unsupported (100) slab of rutile TiO$_2$ (space group P42/mnm) containing 6 cation layers, 2×2 cell, with 5 H2O taken up on each face per 54 Å² cell
functional: LDA on r2SCAN+rVV10 geometries
remark: not checked against measurements; these methods wrongly put other TiO2 phases below rutile
ΔE vs. bulk rutile (P42/mnm) + free H$_2$O at 0 K: -254.3 meV per cation